Simulation summary

We ran transition-state theory on rev-vdW-DF2 on r²SCAN+rVV10 geometries on one N2 molecule in glassy Al2SiO5 (remark: not checked against measurements; a learned potential made the glass; uncertain by an order of magnitude or more; a real film may be far more permeable; in some cells a lower path may be missing, or the top is approximate, as no saddle converged) and found that its log10 permeability in mol/(m s Pa) at 25 °C (dilute-gas limit, median of 5 cells) is -69.0, its log10 permeability in mol/(m s Pa) at 200 °C (dilute-gas limit, median of 5 cells) is -49.2, its log10 permeability in mol/(m s Pa) at 400 °C (dilute-gas limit, median of 5 cells) is -39.2 and its log10 permeability in mol/(m s Pa) at 900 °C (dilute-gas limit, median of 5 cells) is -28.9.
When one He atom in amorphous Si36O75H6 cell representing SiO2 with one OH per six silicon atoms is calculated with transition-state theory on r²SCAN+rVV10 (remark: not checked against measurements; the glass is a bond-switching model; uncertain by an order of magnitude or more; a real film may be far more permeable), the log10 permeability in mol/(m s Pa) at 25 °C (dilute-gas limit, median of 5 cells) is -17.4, the log10 permeability in mol/(m s Pa) at 200 °C (dilute-gas limit, median of 5 cells) is -15.8 and the log10 permeability in mol/(m s Pa) at 400 °C (dilute-gas limit, median of 5 cells) is -15.0.
We ran transition-state theory on r²SCAN+rVV10 on one CO2 molecule in borophosphosilicate glass with a 3:2:14 molar ratio of boron to phosphorus to silicon (model composition Si28B6P4O75) (at one cell's bottleneck, in a ring of 4 Si, 1 B, 2 P and 7 O atoms, centred 1.7 Å from the nearest atom of the undisturbed glass, closest contact C to O 2.40 Å) (remark: not checked against measurements; the glass is a bond-switching model; uncertain by an order of magnitude or more; a real film may be far more permeable) and found that its common logarithm of that cell's permeation coefficient in mol/(m s Pa) for a dilute gas at 200 °C is -31.1, its common logarithm of that cell's permeation coefficient in mol/(m s Pa) for a dilute gas at 400 °C is -26.6 and its common logarithm of that cell's permeation coefficient in mol/(m s Pa) for a dilute gas at 900 °C is -22.0.
We ran transition-state theory on r²SCAN+rVV10 on one HF molecule in FSG dielectric (SiOF) with [F] = 7 at.% (Si36F8O68) (remark: not checked against measurements; the glass is a bond-switching model; may hold only below about 10^4 Pa; uncertain by an order of magnitude or more; a real film may be far more permeable; in some cells the gas only turns or shifts at the saddle) and found that its log10 permeability in mol/(m s Pa) at 25 °C (dilute-gas limit, median of 5 cells) is -13.5.
When one HCl molecule in non-crystalline SiCN hydrogenated to 39 at.% H (cell formula Si36N22C28H54) is calculated with transition-state theory on PBE0-D3(BJ) on r²SCAN+rVV10 geometries (remark: not checked against measurements; the glass is a bond-switching model; may hold only below about 10^4 Pa; for the intact gas, which may also react with the glass; uncertain by an order of magnitude or more; a real film may be far more permeable; in some cells what the saddle joins is unconfirmed, or the top is approximate, as no saddle converged, or the gas reacts beyond the saddle, or one of the path's saddles is unconfirmed, so the barrier may be too low), the log10 permeability in mol/(m s Pa) at 25 °C (dilute-gas limit, median of 5 cells) is -26.0.
We ran transition-state theory on rev-vdW-DF2 on r²SCAN+rVV10 geometries on one NH3 molecule in non-crystalline SiCN hydrogenated to 21 at.% H (cell formula Si46N32C26H28) (remark: not checked against measurements; the glass is a bond-switching model; may hold only below about 10^0 Pa; for the intact gas, which may also react with the glass; uncertain by an order of magnitude or more; a real film may be far more permeable; in some cells one of the path's saddles is unconfirmed, so the barrier may be too low, or a lower path may be missing, or counted from a lower form of the glass) and found that its log10 permeability in mol/(m s Pa) at 25 °C (dilute-gas limit, median of 5 cells) is -52.1.
We ran transition-state theory on r²SCAN+rVV10 on one triplet O2 molecule in glassy SiO2 (at one cell's bottleneck, in a ring of 9 Si and 9 O atoms, centred 2.25 Å from the nearest atom of the undisturbed glass, closest contact O to O 2.56 Å) (remark: not checked against measurements; a learned potential made the glass; the search can miss sites where the gas takes an electron or reacts; uncertain by an order of magnitude or more) and found that its common logarithm of that cell's permeation coefficient in mol/(m s Pa) for a dilute gas at 25 °C is -25.8, its common logarithm of that cell's permeation coefficient in mol/(m s Pa) for a dilute gas at 200 °C is -21.9, its common logarithm of that cell's permeation coefficient in mol/(m s Pa) for a dilute gas at 400 °C is -19.9 and its common logarithm of that cell's permeation coefficient in mol/(m s Pa) for a dilute gas at 900 °C is -17.7.
We ran transition-state theory on r²SCAN+rVV10 on one Ar atom in SiOₓ glass (x = 1.75, simulated as Si40O70) (at one cell's bottleneck, in a ring of 8 Si and 7 O atoms, centred 2.54 Å from the nearest atom of the undisturbed glass, closest contact Ar to O 2.77 Å) (remark: not checked against measurements; the glass is a bond-switching model; uncertain by an order of magnitude or more; a real film may be far more permeable) and found that its common logarithm of that cell's permeation coefficient in mol/(m s Pa) for a dilute gas at 200 °C is -19.1, its common logarithm of that cell's permeation coefficient in mol/(m s Pa) for a dilute gas at 400 °C is -17.6 and its common logarithm of that cell's permeation coefficient in mol/(m s Pa) for a dilute gas at 900 °C is -16.0.
When one Ar atom in hydrogenated amorphous silicon nitride (SiN:H) with 20% H (modelled as Si44N62H26) (at one cell's bottleneck, in a ring of 6 Si and 6 N atoms, centred 1.03 Å from the nearest atom of the undisturbed glass, closest contact Ar to H 2.16 Å) is calculated with transition-state theory on r²SCAN+rVV10 (remark: not checked against measurements; the glass is a bond-switching model; uncertain by an order of magnitude or more; a real film may be far more permeable), the common logarithm of that cell's permeation coefficient in mol/(m s Pa) for a dilute gas at 25 °C is -83.2, the common logarithm of that cell's permeation coefficient in mol/(m s Pa) for a dilute gas at 200 °C is -57.7 and the common logarithm of that cell's permeation coefficient in mol/(m s Pa) for a dilute gas at 400 °C is -44.7.
We ran transition-state theory on r²SCAN+rVV10 on one Ar atom in phosphosilicate glass with one P to eight Si (modelled as Si32P4O74) (at one cell's bottleneck, in a ring of 8 Si, 2 P and 10 O atoms, centred 2.11 Å from the nearest atom of the undisturbed glass, closest contact Ar to O 2.81 Å) (remark: not checked against measurements; the glass is a bond-switching model; uncertain by an order of magnitude or more; a real film may be far more permeable) and found that its common logarithm of that cell's permeation coefficient in mol/(m s Pa) for a dilute gas at 25 °C is -30.6, its common logarithm of that cell's permeation coefficient in mol/(m s Pa) for a dilute gas at 200 °C is -24.5, its common logarithm of that cell's permeation coefficient in mol/(m s Pa) for a dilute gas at 400 °C is -21.4 and its common logarithm of that cell's permeation coefficient in mol/(m s Pa) for a dilute gas at 900 °C is -18.2.
When one Ar atom in Si28B24N54C8H10 model of amorphous SiBCN with 8 at.% hydrogen (at one cell's bottleneck, in a ring of 4 Si, 4 B, 2 C and 6 N atoms, centred 1.71 Å from the nearest atom of the undisturbed glass, closest contact Ar to H 2.22 Å) is calculated with transition-state theory on r²SCAN+rVV10 (remark: not checked against measurements; the glass is a bond-switching model; uncertain by an order of magnitude or more; a real film may be far more permeable), the common logarithm of that cell's permeation coefficient in mol/(m s Pa) for a dilute gas at 200 °C is -29.4 and the common logarithm of that cell's permeation coefficient in mol/(m s Pa) for a dilute gas at 400 °C is -24.8.
When one Ar atom in Si40O40N18C10H14 model of amorphous SiOCN with 11 at.% hydrogen is calculated with transition-state theory on PBE0-D3(BJ) on r²SCAN+rVV10 geometries (remark: not checked against measurements; the glass is a bond-switching model; uncertain by an order of magnitude or more; a real film may be far more permeable), the log10 permeability in mol/(m s Pa) at 200 °C (dilute-gas limit, median of 5 cells) is -25.0 and the log10 permeability in mol/(m s Pa) at 400 °C (dilute-gas limit, median of 5 cells) is -21.8.
We ran transition-state theory on rev-vdW-DF2 on r²SCAN+rVV10 geometries on one He atom in glassy ZrSiO4 (remark: the same calculation in r2SCAN+rVV10 missed its lab check on average over such films; a learned potential made the glass; uncertain by an order of magnitude or more; a real film may be far more permeable) and found that its log10 permeability in mol/(m s Pa) at 25 °C (dilute-gas limit, median of 5 cells) is -26.8, its log10 permeability in mol/(m s Pa) at 200 °C (dilute-gas limit, median of 5 cells) is -21.7, its log10 permeability in mol/(m s Pa) at 400 °C (dilute-gas limit, median of 5 cells) is -19.1 and its log10 permeability in mol/(m s Pa) at 900 °C (dilute-gas limit, median of 5 cells) is -16.5.
We ran transition-state theory on PBE0-D3(BJ) on r²SCAN+rVV10 geometries on one HF molecule in amorphous organosilicate dielectric (SiCOH) averaging 0.33 methyl groups per silicon atom (simulated as Si30C10O55H30) (remark: not checked against measurements; the glass is a bond-switching model; may hold only below about 10^3 Pa; uncertain by an order of magnitude or more; a real film may be far more permeable; in some cells a lower path may be missing, or the gas only turns or shifts at the saddle) and found that its log10 permeability in mol/(m s Pa) at 25 °C (dilute-gas limit, median of 5 cells) is -12.4.
We ran transition-state theory on PBE0-D3(BJ) on r²SCAN+rVV10 geometries on one Kr atom in hydrogen-free a-SiOC containing 9 at.% carbon (Si42C10O64 cell) (remark: not checked against measurements; the glass is a bond-switching model; uncertain by an order of magnitude or more; a real film may be far more permeable) and found that its log10 permeability in mol/(m s Pa) at 200 °C (dilute-gas limit, median of 5 cells) is -28.4, its log10 permeability in mol/(m s Pa) at 400 °C (dilute-gas limit, median of 5 cells) is -24.2 and its log10 permeability in mol/(m s Pa) at 900 °C (dilute-gas limit, median of 5 cells) is -19.9.
When one H2 molecule in glassy Ta2O5 (at one cell's bottleneck, in a ring of 5 Ta and 5 O atoms, centred 1.69 Å from the nearest atom of the undisturbed glass, closest contact H to O 1.92 Å) is calculated with transition-state theory on r²SCAN+rVV10 (remark: not checked against measurements; a learned potential made the glass; uncertain by an order of magnitude or more; a real film may be far more permeable), the common logarithm of that cell's permeation coefficient in mol/(m s Pa) for a dilute gas at 25 °C is -40.8, the common logarithm of that cell's permeation coefficient in mol/(m s Pa) for a dilute gas at 200 °C is -30.6 and the common logarithm of that cell's permeation coefficient in mol/(m s Pa) for a dilute gas at 400 °C is -25.5.
We ran transition-state theory on PBE0-D3(BJ) on r²SCAN+rVV10 geometries on one CO2 molecule in porous organosilicate glass (SiCOH) with a CH3:Si ratio of 2:3 (Si27C18O45H54 model) (remark: not checked against measurements; the glass is a bond-switching model; uncertain by an order of magnitude or more; a real film may be far more permeable; in some cells the gas only turns or shifts at the saddle, or the top is approximate, as no saddle converged, or a lower path may be missing, or one of the path's saddles is unconfirmed, so the barrier may be too low) and found that its log10 permeability in mol/(m s Pa) at 200 °C (dilute-gas limit, median of 5 cells) is -12.0 and its log10 permeability in mol/(m s Pa) at 400 °C (dilute-gas limit, median of 5 cells) is -12.4.
We ran transition-state theory on r²SCAN+rVV10 on one Ne atom in Si22C22O33H66 model of organosilicate glass (SiCOH) with a methyl-to-silicon ratio of 1 (at one cell's bottleneck, centred 1.28 Å from the nearest atom of the undisturbed glass, closest contact Ne to H 2.22 Å) (remark: not checked against measurements; the glass is a bond-switching model; uncertain by an order of magnitude or more; a real film may be far more permeable) and found that its common logarithm of that cell's permeation coefficient in mol/(m s Pa) for a dilute gas at 25 °C is -17.4, its common logarithm of that cell's permeation coefficient in mol/(m s Pa) for a dilute gas at 200 °C is -15.9 and its common logarithm of that cell's permeation coefficient in mol/(m s Pa) for a dilute gas at 400 °C is -15.1.
When one HF molecule in hydrogenated amorphous carbon (a-C:H) with 36% H (modelled as C96H54) is calculated with transition-state theory on rev-vdW-DF2 on r²SCAN+rVV10 geometries (remark: not checked against measurements; the glass is a bond-switching model; uncertain by an order of magnitude or more; a real film may be far more permeable), the log10 permeability in mol/(m s Pa) at 200 °C (dilute-gas limit, median of 5 cells) is -23.3 and the log10 permeability in mol/(m s Pa) at 400 °C (dilute-gas limit, median of 5 cells) is -20.7.
We ran transition-state theory on r²SCAN+rVV10 on one He atom in glassy Si2N2O (at one cell's bottleneck, in a ring of 5 Si, 3 N and 2 O atoms, centred 1.58 Å from the nearest atom of the undisturbed glass, closest contact He to O 1.99 Å) (remark: not checked against measurements; a learned potential made the glass; uncertain by an order of magnitude or more; a real film may be far more permeable) and found that its common logarithm of that cell's permeation coefficient in mol/(m s Pa) for a dilute gas at 25 °C is -40.3, its common logarithm of that cell's permeation coefficient in mol/(m s Pa) for a dilute gas at 200 °C is -30.3, its common logarithm of that cell's permeation coefficient in mol/(m s Pa) for a dilute gas at 400 °C is -25.2 and its common logarithm of that cell's permeation coefficient in mol/(m s Pa) for a dilute gas at 900 °C is -20.1.
When one Ne atom in glassy Si3N4 (at one cell's bottleneck, in a ring of 5 Si and 5 N atoms, centred 1.69 Å from the nearest atom of the undisturbed glass, closest contact Ne to N 2.07 Å) is calculated with transition-state theory on r²SCAN+rVV10 (remark: not checked against measurements; a learned potential made the glass; uncertain by an order of magnitude or more; a real film may be far more permeable), the common logarithm of that cell's permeation coefficient in mol/(m s Pa) for a dilute gas at 25 °C is -83.6, the common logarithm of that cell's permeation coefficient in mol/(m s Pa) for a dilute gas at 200 °C is -58.0, the common logarithm of that cell's permeation coefficient in mol/(m s Pa) for a dilute gas at 400 °C is -45.0 and the common logarithm of that cell's permeation coefficient in mol/(m s Pa) for a dilute gas at 900 °C is -31.9.
When one Ar atom in amorphous TiO2 is calculated with transition-state theory on r²SCAN+rVV10 (remark: not checked against measurements; a learned potential made the glass; uncertain by an order of magnitude or more; a real film may be far more permeable; in some cells the gas only turns or shifts at the saddle, or the barrier is only a lower bound for its path, or a lower path may be missing, or what the saddle joins is unconfirmed, or the top is approximate, as no saddle converged), the log10 permeability in mol/(m s Pa) at 25 °C (dilute-gas limit, median of 5 cells) is -82.2, the log10 permeability in mol/(m s Pa) at 200 °C (dilute-gas limit, median of 5 cells) is -57.0 and the log10 permeability in mol/(m s Pa) at 400 °C (dilute-gas limit, median of 5 cells) is -44.3.
We ran transition-state theory on r²SCAN+rVV10 on one H2 molecule in glassy HfSiO4 (remark: not checked against measurements; a learned potential made the glass; uncertain by an order of magnitude or more; a real film may be far more permeable; in some cells the top is approximate, as no saddle converged) and found that its log10 permeability in mol/(m s Pa) at 25 °C (dilute-gas limit, median of 5 cells) is -24.4, its log10 permeability in mol/(m s Pa) at 200 °C (dilute-gas limit, median of 5 cells) is -20.3, its log10 permeability in mol/(m s Pa) at 400 °C (dilute-gas limit, median of 5 cells) is -18.2 and its log10 permeability in mol/(m s Pa) at 900 °C (dilute-gas limit, median of 5 cells) is -16.1.
When one CH4 molecule in hydrogenated amorphous silicon carbide (SiC:H) with 42% H (modelled as Si40C44H60) (at one cell's bottleneck, centred 1.1 Å from the nearest atom of the undisturbed glass, closest contact H to H 1.73 Å) is calculated with transition-state theory on r²SCAN+rVV10 (remark: not checked against measurements; the glass is a bond-switching model; uncertain by an order of magnitude or more; a real film may be far more permeable), the common logarithm of that cell's permeation coefficient in mol/(m s Pa) for a dilute gas at 25 °C is -64.1, the common logarithm of that cell's permeation coefficient in mol/(m s Pa) for a dilute gas at 200 °C is -46.2 and the common logarithm of that cell's permeation coefficient in mol/(m s Pa) for a dilute gas at 400 °C is -37.1.